Relaxed structures from a DFT study of C on N's site in Al7BN8 (Cm)

They can include metastable forms and reference structures, such as a clean host or a free molecule. Learned potentials proposed many of the starting structures, and made any amorphous part.

A periodic cell (Al42B6CN47, charge +5), relaxed in r2SCAN with forces of up to 0.83 eV/Å left:
96
Lattice="9.7657 0 0.0055 4.8829 -9.1373 0.0027 -0.0177 0 -10.5579" pbc="T T T"
Al 4.995 -6.08 -10.537
N 12.889 -6.081 -10.54
N 3.131 -0.011 -10.525
Al 5.009 -0.034 -10.544
Al 2.347 -1.551 -10.101
Al 7.49 -1.439 -9.964
N 5.61 -1.607 -9.756
Al 12.236 -7.561 -9.687
Al 2.458 -4.618 -9.677
Al 7.368 -4.554 -9.654
N 10.352 -1.499 -9.664
Al 7.324 -7.665 -9.645
N 5.464 -7.637 -9.621
N 10.345 -7.616 -9.622
N 10.343 -4.613 -9.618
N 5.494 -4.534 -9.598
Al 6.102 -2.014 -8.077
N 7.848 -1.297 -8.069
Al 4.901 -7.567 -7.884
Al 9.732 -7.397 -7.942
Al 4.897 -4.669 -7.865
Al 9.814 -4.532 -7.862
Al 9.806 -1.464 -7.898
N 12.736 -7.391 -7.807
N 3.009 -4.715 -7.83
N 7.864 -7.744 -7.709
N 7.922 -4.495 -7.718
N 4.456 -1.008 -7.454
C 5.239 -0.178 -7.093
N 5.698 -9.078 -6.978
Al 12.406 -8.98 -7.011
N 5.497 -6.129 -6.971
N 10.557 -6.063 -6.988
B 12.194 -6.097 -6.978
N 10.384 -2.98 -7.016
Al 7.313 -6.105 -6.912
N 5.824 -3.311 -6.88
Al 2.371 -3.35 -6.842
B 7.142 -8.709 -6.725
B 7.281 -3.598 -6.656
N 7.766 -9.065 -5.371
N 12.706 -6.08 -5.417
N 7.858 -3.143 -5.35
Al 4.833 -6.095 -5.254
N 3.104 -3.025 -5.261
N 7.944 -0.011 -5.288
Al 4.949 -9.132 -5.201
N 7.971 -6.098 -5.215
Al 9.844 -6.072 -5.226
Al 4.966 -3.08 -5.204
Al 9.741 -3.054 -5.245
Al 9.609 -9.121 -5.011
N 10.353 -7.625 -4.364
Al 12.233 -7.629 -4.365
N 10.373 -4.539 -4.357
N 5.463 -1.508 -4.381
Al 7.346 -1.511 -4.362
N 10.318 -1.549 -4.359
N 5.435 -7.586 -4.337
Al 7.291 -7.516 -4.263
Al 7.335 -4.659 -4.252
Al 2.476 -4.56 -4.326
N 5.462 -4.616 -4.328
Al 2.408 -1.561 -4.345
N 12.771 -7.727 -2.561
Al 4.915 -7.62 -2.559
Al 4.932 -4.58 -2.56
Al 9.832 -4.584 -2.57
Al 4.95 -1.548 -2.56
Al 9.811 -1.511 -2.567
Al 9.831 -7.586 -2.548
N 7.92 -7.467 -2.491
N 7.92 -4.728 -2.474
N 3.021 -4.44 -2.529
N 3.027 -1.643 -2.54
N 7.9 -1.407 -2.542
N 10.572 -9.13 -1.751
B 12.212 -9.082 -1.783
B 2.441 -3.096 -1.79
Al 7.395 -9.103 -1.747
N 5.702 -6.099 -1.719
B 7.322 -6.089 -1.691
N 10.426 -6.086 -1.705
Al 12.259 -6.091 -1.704
N 5.54 -3.067 -1.743
Al 7.372 -3.074 -1.727
N 10.592 -3.046 -1.744
N 0.677 0.001 -1.735
N 12.775 -9.028 -0.255
N 3.003 -3.112 -0.17
N 7.853 -6.117 -0.073
Al 4.885 -9.08 -0.046
Al 9.742 -6.097 -0.017
Al 4.898 -3.088 -0.039
N 8.041 -3.071 0.003
Al 9.883 -3.099 -0.005

A periodic cell (Al42B6CN47, charge +4, atomic moments summing to 0.4 μB), relaxed in r2SCAN with forces of up to 0.24 eV/Å left:
96
Lattice="9.7657 0 0.0055 4.8829 -9.1373 0.0027 -0.0177 0 -10.5579" pbc="T T T"
Al 5.013 -6.065 -10.529
Al 9.75 -6.085 -10.543
N 12.906 -6.069 -10.533
N 8.028 -3.052 -10.531
Al 9.882 -3.067 -10.547
N 3.142 -0.01 -10.524
Al 5.023 -0.012 -10.535
Al 2.386 -1.541 -9.917
Al 7.505 -1.433 -9.887
Al 12.259 -7.55 -9.673
Al 2.482 -4.599 -9.663
N 5.62 -1.552 -9.67
N 10.329 -1.475 -9.654
Al 7.36 -7.656 -9.649
N 5.495 -7.623 -9.622
N 10.368 -7.611 -9.59
N 10.364 -4.591 -9.608
N 5.494 -4.519 -9.603
Al 7.367 -4.526 -9.627
N 3.005 -1.722 -8.056
N 7.854 -1.235 -8.011
Al 4.948 -7.531 -7.882
Al 9.83 -7.508 -7.862
Al 4.924 -4.621 -7.858
Al 6.034 -1.745 -7.9
Al 9.809 -1.448 -7.876
N 12.79 -7.352 -7.804
N 3.021 -4.706 -7.798
Al 9.84 -4.532 -7.845
N 7.926 -7.765 -7.706
N 7.941 -4.483 -7.708
C 4.079 -1.371 -7.682
N 5.722 -9.046 -6.966
Al 12.441 -8.907 -6.962
N 5.549 -6.09 -6.966
N 10.586 -6.065 -6.981
B 12.238 -6.051 -6.987
N 10.365 -2.976 -6.999
Al 7.371 -6.1 -6.909
Al 2.398 -3.229 -6.912
N 5.85 -3.242 -6.891
B 7.178 -8.707 -6.736
B 7.304 -3.554 -6.675
N 7.84 -9.072 -5.409
N 12.747 -6.072 -5.401
N 7.881 -3.128 -5.35
N 3.121 -3.023 -5.272
Al 4.994 -9.116 -5.187
Al 9.713 -9.097 -5.158
N 12.879 -9.122 -5.246
Al 4.875 -6.079 -5.246
N 8.015 -6.087 -5.205
Al 9.89 -6.061 -5.22
Al 4.984 -3.064 -5.208
Al 9.772 -3.049 -5.241
N 10.383 -7.621 -4.358
N 5.492 -1.476 -4.413
Al 7.377 -1.498 -4.363
N 10.36 -1.537 -4.355
N 5.496 -7.573 -4.332
Al 12.264 -7.607 -4.345
Al 7.357 -7.518 -4.262
N 5.495 -4.591 -4.32
Al 2.506 -4.536 -4.336
N 10.398 -4.53 -4.339
Al 2.458 -1.556 -4.349
Al 7.369 -4.644 -4.247
Al 4.958 -7.602 -2.555
Al 9.86 -4.573 -2.553
Al 4.972 -1.521 -2.575
Al 9.844 -1.504 -2.561
N 12.809 -7.709 -2.543
Al 9.855 -7.579 -2.545
N 7.947 -7.463 -2.477
N 7.943 -4.708 -2.46
Al 4.958 -4.551 -2.547
N 3.047 -4.427 -2.523
N 3.059 -1.626 -2.547
N 7.928 -1.394 -2.542
B 12.239 -9.072 -1.76
B 2.471 -3.076 -1.754
N 5.575 -9.123 -1.729
Al 7.411 -9.114 -1.721
N 10.598 -9.118 -1.742
N 5.725 -6.077 -1.71
B 7.348 -6.075 -1.68
N 10.445 -6.081 -1.685
Al 12.281 -6.073 -1.698
N 5.56 -3.029 -1.719
Al 7.396 -3.046 -1.708
N 10.61 -3.035 -1.731
N 12.788 -9.028 -0.234
N 3.006 -3.075 -0.17
N 7.877 -6.092 -0.058
Al 4.904 -9.08 -0.039
Al 4.911 -3.042 -0.005

A periodic cell (Al42B6CN47, charge +4, atomic moments summing to 0.6 μB), relaxed in r2SCAN with forces of up to 0.17 eV/Å left:
96
Lattice="9.7657 0 0.0055 4.8829 -9.1373 0.0027 -0.0177 0 -10.5579" pbc="T T T"
Al 5.033 -6.076 -10.552
N 12.917 -6.118 -10.478
N 8.034 -3.057 -10.532
Al 9.905 -3.043 -10.541
Al 7.509 -7.629 -9.865
Al 12.272 -7.663 -9.766
N 5.655 -7.626 -9.753
Al 7.374 -4.537 -9.656
Al 7.326 -1.593 -9.704
Al 2.497 -1.471 -9.654
N 10.402 -7.586 -9.597
Al 2.487 -4.606 -9.63
N 10.39 -4.577 -9.607
N 5.481 -4.547 -9.614
N 5.474 -1.555 -9.643
N 10.368 -1.465 -9.589
N 13.111 -8.235 -8.051
Al 5.831 -7.51 -7.984
Al 9.594 -1.698 -7.952
Al 4.927 -4.59 -7.851
Al 9.83 -4.516 -7.863
Al 4.995 -1.556 -7.88
N 7.816 -7.77 -7.77
Al 9.914 -7.572 -7.833
N 7.936 -4.452 -7.805
N 7.753 -1.84 -7.807
N 3.06 -1.321 -7.77
N 2.987 -4.666 -7.717
C 14.158 -8.713 -7.53
N 10.378 -9.126 -6.982
N 5.606 -6.061 -6.98
N 10.611 -6.018 -6.954
N 5.648 -3.084 -6.991
B 7.276 -3.122 -7.007
N 10.399 -2.978 -6.98
B 2.991 -0.029 -6.97
Al 7.447 -5.952 -6.878
Al 2.475 -2.951 -6.942
Al 7.281 -0.312 -6.887
B 12.08 -5.647 -6.734
N 7.882 -9.123 -5.456
N 12.719 -6.029 -5.407
N 7.833 -3.058 -5.388
Al 4.872 -6.066 -5.292
Al 9.729 -3.04 -5.251
Al 9.809 -9.127 -5.21
N 8.033 -6.072 -5.199
Al 9.881 -6.058 -5.17
Al 4.983 -3.057 -5.234
N 3.113 -3.02 -5.243
N 7.896 -0.017 -5.204
Al 14.577 -9.131 -5.022
N 5.483 -7.585 -4.402
Al 7.379 -7.566 -4.358
Al 2.494 -1.547 -4.354
N 10.373 -1.521 -4.377
N 10.361 -7.616 -4.334
Al 12.211 -7.606 -4.331
N 5.477 -4.6 -4.348
Al 7.356 -4.587 -4.317
Al 2.492 -4.466 -4.283
N 10.389 -4.507 -4.328
Al 7.325 -1.551 -4.294
N 5.466 -1.508 -4.343
Al 4.974 -7.605 -2.564
Al 4.965 -4.546 -2.563
Al 4.947 -1.538 -2.553
Al 9.844 -1.521 -2.555
N 12.827 -7.726 -2.529
Al 9.841 -7.598 -2.546
N 7.924 -7.496 -2.53
N 7.93 -4.697 -2.511
Al 9.843 -4.575 -2.55
N 3.053 -4.427 -2.476
N 3.035 -1.657 -2.528
N 7.933 -1.409 -2.514
N 10.618 -9.135 -1.741
N 5.731 -6.076 -1.748
B 7.36 -6.06 -1.745
N 10.46 -6.089 -1.704
Al 12.296 -6.085 -1.683
Al 7.392 -3.059 -1.691
B 2.457 -3.046 -1.709
N 5.554 -3.041 -1.7
N 10.606 -3.036 -1.725
N 0.676 0 -1.739
Al 2.513 -0.016 -1.736
B 7.355 -0.025 -1.749
N 7.938 -6.047 -0.155
N 7.891 -0.044 -0.165
N 2.976 -3.045 -0.079
Al 4.914 -9.128 -0.025
Al 9.821 -6.055 0.002
Al 4.872 -3.057 0
N 3.201 -0.037 -0.024
Al 5.057 -0.017 0.004

A periodic cell (Al42B6CN47, charge +5), relaxed in r2SCAN with forces of up to 0.12 eV/Å left:
96
Lattice="9.7657 0 0.0055 4.8829 -9.1373 0.0027 -0.0177 0 -10.5579" pbc="T T T"
N 7.955 -9.129 -10.511
Al 9.834 -9.127 -10.54
N 12.872 -6.095 -10.533
N 8 -3.044 -10.547
Al 7.241 -7.556 -9.989
Al 12.222 -7.685 -9.913
N 5.428 -7.627 -9.675
N 10.369 -7.578 -9.665
Al 7.319 -4.511 -9.677
Al 7.282 -1.563 -9.744
N 10.322 -4.598 -9.598
Al 12.195 -4.627 -9.628
N 5.432 -4.546 -9.612
Al 2.468 -1.5 -9.638
N 5.425 -1.544 -9.65
N 10.35 -1.481 -9.597
N 12.645 -7.861 -8.056
Al 4.57 -7.273 -8.125
N 7.908 -7.236 -8.139
Al 9.568 -1.893 -8.047
Al 10.706 -7.538 -7.874
Al 5.048 -1.553 -7.868
Al 9.774 -4.589 -7.847
Al 4.904 -4.528 -7.846
N 7.872 -4.381 -7.808
N 7.783 -1.75 -7.829
N 2.991 -4.701 -7.718
N 3.075 -1.506 -7.715
C 7.961 -8.23 -7.516
N 10.384 -9.122 -6.973
N 5.435 -6.141 -7.023
N 5.666 -3.07 -6.977
B 7.279 -3.082 -6.983
N 10.38 -3.041 -6.97
Al 7.393 -0.173 -6.974
N 10.635 -5.973 -6.91
Al 7.232 -5.83 -6.916
Al 2.445 -3.075 -6.905
B 12.1 -5.657 -6.707
B 3.017 -0.415 -6.74
N 12.705 -6.04 -5.375
N 7.821 -3.071 -5.412
Al 4.834 -6.096 -5.262
N 7.953 -6.131 -5.294
N 2.999 -0.144 -5.314
N 7.945 -0.014 -5.252
Al 9.821 -6.091 -5.202
N 3.089 -3.079 -5.211
Al 4.965 -3.074 -5.223
Al 9.705 -3.066 -5.246
Al 4.961 -0.02 -5.201
Al 9.689 -0.031 -4.858
N 5.486 -7.602 -4.379
N 5.472 -4.623 -4.366
Al 7.366 -7.606 -4.342
N 10.333 -7.63 -4.345
Al 12.189 -7.616 -4.347
Al 7.344 -4.614 -4.343
Al 2.444 -4.52 -4.264
N 10.336 -4.547 -4.338
Al 7.317 -1.56 -4.345
N 10.367 -1.584 -4.328
N 5.465 -1.536 -4.334
Al 2.476 -1.652 -4.249
N 12.798 -7.737 -2.553
Al 9.815 -7.613 -2.552
Al 9.805 -4.597 -2.562
Al 4.932 -4.55 -2.586
N 7.903 -1.423 -2.555
Al 4.943 -7.606 -2.546
N 7.901 -7.515 -2.53
N 7.896 -4.706 -2.543
N 3.022 -4.437 -2.476
N 3.023 -1.695 -2.459
Al 4.938 -1.556 -2.546
Al 9.808 -1.558 -2.518
N 5.695 -6.078 -1.764
B 7.325 -6.038 -1.768
B 7.314 -0.059 -1.77
N 10.407 -6.098 -1.707
Al 12.24 -6.088 -1.716
B 2.437 -3.066 -1.687
N 5.526 -3.064 -1.697
Al 7.359 -3.066 -1.716
N 10.577 -3.068 -1.719
N 0.648 -0.011 -1.732
Al 2.489 -0.038 -1.725
N 5.678 -0.015 -1.741
N 7.841 -6.018 -0.212
N 7.853 -0.079 -0.245
Al 4.977 -6.033 -0.05
N 2.938 -3.062 -0.063
Al 9.741 -6.082 -0.006
Al 4.832 -3.054 -0.004
Al 9.889 -3.074 0
Al 9.727 -0.027 -0.03

A periodic cell (Al42B6CN47, charge +4, atomic moments summing to 0.7 μB), relaxed in r2SCAN with forces of up to 0.62 eV/Å left:
96
Lattice="9.7657 0 0.0055 4.8829 -9.1373 0.0027 -0.0177 0 -10.5579" pbc="T T T"
N 7.977 -9.134 -10.552
N 12.888 -6.092 -10.537
N 8.005 -3.038 -10.539
Al 7.352 -7.611 -9.762
Al 2.469 -1.52 -9.765
N 10.339 -7.584 -9.669
Al 12.19 -7.59 -9.734
N 5.456 -1.544 -9.672
Al 7.307 -1.54 -9.737
N 5.474 -7.637 -9.643
Al 2.464 -4.616 -9.649
N 10.349 -4.589 -9.616
N 5.467 -4.54 -9.62
Al 7.347 -4.516 -9.646
N 10.357 -1.492 -9.64
Al 4.7 -7.263 -8.072
Al 9.583 -1.867 -8.068
N 7.968 -7.747 -7.926
Al 9.936 -7.597 -7.888
Al 9.819 -4.592 -7.85
Al 4.934 -4.537 -7.854
Al 5.053 -1.532 -7.891
N 3.086 -1.384 -7.927
N 12.689 -7.494 -7.837
N 3.014 -4.688 -7.791
N 7.898 -4.444 -7.787
N 7.806 -1.637 -7.841
B 7.709 -9.134 -7.521
N 10.378 -9.133 -6.967
Al 12.244 -9.134 -6.987
N 5.524 -6.112 -6.998
Al 7.368 -6.095 -6.989
N 10.564 -6.075 -6.991
B 12.169 -6.032 -6.96
N 5.681 -3.054 -6.995
B 7.286 -3.103 -6.961
Al 2.485 -3.037 -6.991
N 10.407 -3.016 -6.994
C 7.033 -9.133 -6.072
N 12.727 -6.089 -5.422
N 7.844 -3.044 -5.424
N 12.913 -9.134 -5.273
Al 4.848 -6.073 -5.273
N 7.989 -6.111 -5.262
Al 9.731 -3.058 -5.269
N 3.106 -3.018 -5.265
Al 9.874 -9.133 -5.208
Al 9.87 -6.09 -5.239
Al 4.988 -3.041 -5.241
N 7.856 -9.134 -5.079
Al 4.961 -9.133 -5.008
Al 12.254 -7.62 -4.354
Al 2.479 -4.555 -4.377
N 5.481 -4.591 -4.372
Al 7.36 -4.576 -4.373
N 10.365 -4.539 -4.369
Al 7.371 -1.512 -4.357
N 10.375 -7.622 -4.339
N 5.475 -7.545 -4.31
N 10.357 -1.584 -4.307
N 5.493 -1.507 -4.342
Al 7.319 -7.401 -4.164
Al 2.436 -1.729 -4.167
Al 9.827 -4.58 -2.588
Al 4.945 -4.549 -2.59
Al 4.967 -1.538 -2.551
N 12.777 -7.738 -2.523
Al 4.904 -7.607 -2.521
Al 9.85 -7.591 -2.548
N 7.911 -4.697 -2.537
N 3.029 -4.435 -2.541
Al 9.787 -1.522 -2.518
N 7.896 -1.395 -2.525
N 7.932 -7.459 -2.441
N 3.048 -1.674 -2.444
N 5.528 -9.133 -1.716
Al 7.369 -9.134 -1.708
N 10.578 -9.132 -1.74
B 12.196 -9.135 -1.734
N 5.704 -6.079 -1.747
B 7.339 -6.055 -1.699
N 10.422 -6.071 -1.71
Al 12.255 -6.072 -1.71
B 2.457 -3.076 -1.701
N 5.539 -3.057 -1.712
Al 7.371 -3.06 -1.711
N 10.587 -3.048 -1.743
N 12.732 -9.134 -0.146
N 7.848 -6.049 -0.127
N 2.966 -3.082 -0.13
Al 9.865 -9.133 -0.003
Al 14.615 -9.133 -0.006
Al 5.008 -6.05 -0.022
Al 9.746 -6.07 -0.011
Al 4.864 -3.059 -0.013
Al 9.891 -3.079 -0.018

A periodic cell (Al42B6CN47, charge +4, atomic moments summing to 0.4 μB), relaxed in r2SCAN with forces of up to 0.13 eV/Å left:
96
Lattice="9.7657 0 0.0055 4.8829 -9.1373 0.0027 -0.0177 0 -10.5579" pbc="T T T"
N 7.961 -9.13 -10.513
Al 9.844 -9.13 -10.534
N 12.863 -6.088 -10.54
Al 9.858 -3.056 -10.536
N 7.989 -3.049 -10.549
Al 7.237 -7.56 -9.985
Al 12.243 -7.674 -9.885
N 5.425 -7.637 -9.668
N 10.376 -7.577 -9.666
Al 7.314 -4.515 -9.675
Al 7.304 -1.569 -9.715
N 10.32 -4.596 -9.607
Al 12.191 -4.626 -9.629
N 5.429 -4.549 -9.618
Al 2.463 -1.499 -9.636
N 5.436 -1.546 -9.644
N 10.348 -1.481 -9.59
N 7.91 -7.241 -8.14
N 12.648 -7.839 -8.039
Al 4.66 -7.468 -8.017
Al 10.705 -7.534 -7.872
Al 4.896 -4.56 -7.853
Al 9.769 -4.543 -7.857
Al 9.648 -1.695 -7.934
Al 5.046 -1.55 -7.861
N 7.868 -4.385 -7.81
N 7.808 -1.756 -7.823
N 2.986 -4.694 -7.721
N 3.078 -1.508 -7.715
C 7.868 -8.237 -7.513
N 10.394 -9.121 -6.975
N 5.436 -6.151 -7.025
N 5.664 -3.08 -6.987
B 7.29 -3.077 -6.998
N 10.382 -3.022 -6.973
Al 7.403 -0.173 -6.969
N 10.627 -5.958 -6.919
Al 7.231 -5.832 -6.917
Al 2.445 -3.076 -6.905
B 12.099 -5.66 -6.721
B 2.948 -0.414 -6.739
N 12.703 -6.04 -5.378
N 7.825 -3.073 -5.408
Al 4.836 -6.1 -5.266
N 7.955 -6.132 -5.293
N 3.006 -0.145 -5.307
Al 9.824 -6.089 -5.208
N 3.094 -3.079 -5.209
Al 4.972 -3.075 -5.229
Al 9.711 -3.062 -5.249
Al 4.962 -0.023 -5.212
N 7.942 -0.015 -5.239
Al 9.752 -0.034 -5.085
N 5.474 -7.618 -4.395
N 5.47 -4.626 -4.363
Al 7.353 -7.609 -4.347
N 10.335 -7.63 -4.349
Al 12.199 -7.63 -4.347
Al 7.343 -4.613 -4.346
Al 2.443 -4.522 -4.269
N 10.334 -4.546 -4.334
Al 2.467 -1.652 -4.252
N 10.359 -1.566 -4.345
N 5.47 -1.538 -4.335
Al 7.33 -1.548 -4.345
Al 4.935 -7.628 -2.573
Al 9.814 -7.613 -2.557
Al 4.928 -4.559 -2.58
Al 9.802 -4.588 -2.556
N 12.79 -7.736 -2.546
N 7.899 -7.517 -2.535
N 7.89 -4.706 -2.543
N 3.015 -4.438 -2.478
N 3.021 -1.694 -2.462
Al 4.937 -1.558 -2.55
Al 9.802 -1.537 -2.546
N 7.897 -1.424 -2.547
N 5.684 -6.093 -1.76
B 7.315 -6.044 -1.766
B 7.313 -0.058 -1.763
N 10.4 -6.096 -1.71
Al 12.234 -6.09 -1.715
B 2.428 -3.062 -1.685
N 5.521 -3.067 -1.698
Al 7.356 -3.063 -1.713
N 10.567 -3.054 -1.715
N 0.649 -0.011 -1.729
Al 2.487 -0.038 -1.725
N 5.676 -0.015 -1.74
N 7.838 -6.024 -0.213
N 7.852 -0.075 -0.234
N 2.938 -3.058 -0.064
Al 4.966 -6.052 -0.029
Al 9.742 -6.081 -0.003
Al 4.835 -3.053 -0.001
Al 9.73 -0.032 -0.03

A periodic cell (Al42B6CN47, charge +3), relaxed in r2SCAN with forces of up to 0.14 eV/Å left:
96
Lattice="9.7657 0 0.0055 4.8829 -9.1373 0.0027 -0.0177 0 -10.5579" pbc="T T T"
Al 4.824 -3.05 -10.553
N 7.966 -9.13 -10.511
Al 9.852 -9.128 -10.528
N 12.863 -6.084 -10.543
N 7.985 -3.049 -10.547
Al 9.856 -3.048 -10.528
Al 7.245 -7.562 -9.953
Al 12.268 -7.669 -9.857
N 5.425 -7.639 -9.665
N 10.39 -7.576 -9.668
Al 7.316 -4.516 -9.672
Al 7.319 -1.569 -9.69
N 5.432 -4.551 -9.623
N 10.324 -4.596 -9.612
Al 12.195 -4.623 -9.629
Al 2.456 -1.501 -9.631
N 5.442 -1.544 -9.637
N 10.344 -1.482 -9.591
N 7.92 -7.275 -8.112
N 12.662 -7.824 -8.024
Al 4.73 -7.589 -7.947
Al 10.687 -7.544 -7.867
Al 4.898 -4.572 -7.854
Al 9.77 -4.524 -7.861
Al 9.71 -1.586 -7.871
Al 5.02 -1.535 -7.851
N 7.869 -4.388 -7.813
N 7.838 -1.756 -7.816
N 2.987 -4.694 -7.726
N 3.066 -1.509 -7.721
C 7.645 -8.263 -7.504
N 10.414 -9.127 -6.975
N 5.438 -6.148 -7.027
N 5.663 -3.076 -6.995
B 7.302 -3.065 -7.012
N 10.385 -3.019 -6.974
Al 7.409 -0.169 -6.968
N 10.628 -5.955 -6.926
Al 7.239 -5.847 -6.928
Al 2.447 -3.079 -6.91
B 12.104 -5.673 -6.733
B 2.776 -0.413 -6.741
N 12.705 -6.04 -5.379
N 7.829 -3.072 -5.403
Al 4.842 -6.101 -5.273
N 7.958 -6.128 -5.291
Al 9.716 -3.057 -5.253
N 3 -0.138 -5.299
Al 9.828 -6.091 -5.214
N 3.098 -3.077 -5.21
Al 4.98 -3.071 -5.235
Al 0.038 -0.032 -5.224
Al 4.941 -0.025 -5.235
N 7.961 -0.017 -5.237
N 5.469 -7.623 -4.403
Al 7.345 -7.611 -4.351
N 10.339 -7.636 -4.355
Al 12.21 -7.645 -4.356
N 5.469 -4.624 -4.361
N 10.357 -1.556 -4.354
Al 7.343 -4.611 -4.349
Al 2.446 -4.522 -4.276
N 10.336 -4.546 -4.334
Al 2.462 -1.647 -4.256
N 5.475 -1.532 -4.339
Al 7.341 -1.535 -4.35
Al 4.933 -7.635 -2.59
Al 9.817 -7.614 -2.564
Al 4.93 -4.561 -2.577
Al 9.802 -4.584 -2.556
Al 4.941 -1.556 -2.557
Al 9.803 -1.526 -2.564
N 12.786 -7.738 -2.545
N 7.899 -7.516 -2.537
N 7.889 -4.704 -2.541
N 3.015 -4.441 -2.482
N 3.022 -1.69 -2.464
N 7.896 -1.421 -2.542
N 5.683 -6.097 -1.76
B 7.315 -6.05 -1.763
B 7.315 -0.054 -1.756
N 10.4 -6.096 -1.713
Al 12.236 -6.094 -1.714
B 2.427 -3.058 -1.686
N 5.52 -3.064 -1.698
Al 7.356 -3.059 -1.711
N 10.565 -3.049 -1.716
N 0.65 -0.01 -1.732
Al 2.487 -0.033 -1.72
N 5.675 -0.014 -1.739
N 7.84 -6.03 -0.206
N 7.856 -0.072 -0.226
N 2.943 -3.056 -0.069
Al 4.966 -6.064 -0.019
Al 9.746 -6.085 -0.002
Al 9.737 -0.03 -0.029
